Computed values

We ran GGA-PBEsol on tetragonal Ta4NbRe3 (001) [No. 123] and found that its surface energy is 3.6 J/m2.
When the (001) surface of Ta3B2 [P4/mbm] is calculated with r²SCAN, the surface energy is 3.8 J/m2.
We ran r²SCAN on the (10-13) facet of hexagonal Rb2W3O9(SeO3) [No. 173] and found that its surface energy is 0.5 J/m2.
When the (331) facet of cubic gadolinium stannate (Gd2Sn2O7) [No. 227] is calculated with r²SCAN (remark: may be polar), the surface energy is 1.6 J/m2.
We ran r²SCAN on 6H-gallium monophosphide (21-30) [No. 186] and found that its surface energy is 1.0 J/m2. As measured, GaP (zinc-blende, F-43m) has a surface energy of 1.9 J/m² ((110) face).
When cubic Ni3Zn3Ge4 (110) [No. 229] (no spin) is calculated with r²SCAN, the surface energy is 1.2 J/m2.
We ran r²SCAN+rVV10 on cubic Cs2KTlF6 (210) [No. 225] and found that its surface energy is 0.5 J/m2.
We ran GGA-PBEsol on orthorhombic NbRuB2 (102) [No. 26] and found that its surface energy is 2.4 J/m2.
When monoclinic Au2SbAsTe2 (111) [No. 9] is calculated with r²SCAN+rVV10, the surface energy is 0.5 J/m2.
When the (112) surface of BaPb4Se5 [I4/m] is calculated with r²SCAN+rVV10, the surface energy is 0.4 J/m2.
We ran r²SCAN on the (310) surface of Tl4SrTe3 [I4/mcm] and found that its surface energy is 0.3 J/m2.
When rhombohedral bismuth iron oxide (10-14) [No. 161] is calculated with r²SCAN+U, the surface energy is 1.0 J/m2.